Computed values

SiOCH, modeled as methylated amorphous SiO2 with 2.8 Si-CH3 and 1.4 OH per nm², bis(ethylcyclopentadienyl)ruthenium adsorbed on a full inhibitor layer of (dimethylamino)trimethylsilane (bound by SiMe3(NMe2) + H* → SiC3H9* + C2H7N; 0.7 per nm²), 1.45 nm² supercell, gas pressure 10 Pa / transition-state theory on ωB97M-V//r2SCAN+rVV10 (remark: not checked against measurements; one patch of a glass that a learned potential made; the slab may have a lower form; with estimated vibrations) / log10 of the equilibrium fractional coverage of the molecular (non-dissociated) precursor state at 250 °C, ignoring its reactions: -7.3
bare W(110) surface, MoCl5 adsorbed on a full inhibitor layer of trimethylamine (bound by NMe3 → C3H8N* + ½ H2; 3.4 per nm²), less one molecule per cell,, 1.48 nm² supercell, gas pressure 10 Pa / transition-state theory on optB88-vdW//r2SCAN+rVV10 (remark: not checked against measurements; with estimated vibrations) / log10 of the equilibrium fractional coverage of the molecular (non-dissociated) precursor state at 400 °C, ignoring its reactions: 0.0
bare Ru(0001) surface, tricarbonyl(trimethylenemethane)ruthenium adsorbed on a full inhibitor layer of methanethiol (bound by MeSH → CH3S* + ½ H2; 6.3 per nm²), 1.57 nm² supercell, gas pressure 10 Pa / transition-state theory on optB88-vdW//r2SCAN+rVV10 (remark: not checked against measurements; with estimated vibrations) / log10 of the equilibrium fractional coverage of the molecular (non-dissociated) precursor state at 250 °C, ignoring its reactions: -10.6
β-Si3N4(0001) with 6.0 OH and 6.0 NH per nm², HfCl4 adsorbed on a full inhibitor layer of bis(dimethylamino)dimethylsilane (bound by SiMe2(NMe2)2 + H* → SiC4H12N* + C2H7N; 2.0 per nm²), less one molecule per cell,, 1.50 nm² cell, gas at 10 Pa / transition-state theory on ωB97M-V//r2SCAN+rVV10 (remark: not checked against measurements; the slab has a lower form; with estimated vibrations) / log10 of the equilibrium fractional coverage of the molecular (non-dissociated) precursor state at 250 °C, ignoring its reactions: 0.0